DFT results

When HfWO$_4$ [P4/mmm] (+1% biaxial strain in the (110) plane) is calculated with DFT (PBEsol), the perpendicular strain ε$_⊥$ along the (110) normal is -0.673 %.
We ran DFT (PBE) on CuAu-I Al$_{0.5}$Ga$_{0.5}$As (+3% biaxial strain in the (110) plane) and found that its perpendicular strain ε$_⊥$ along the (110) normal is -2.753 %.
When HfZrTiSiO$_8$ [I$\bar{4}$m2] (+2% biaxial strain in the (110) plane) is calculated with DFT (PBE), the perpendicular strain ε$_⊥$ along the (110) normal is -2.338 %.
We ran DFT (PBEsol) on HfZr$_2$NbO$_8$ [P$\bar{4}$m2] (+1.5% biaxial strain in the (110) plane) and found that its perpendicular strain ε$_⊥$ along the (110) normal is -0.740 %.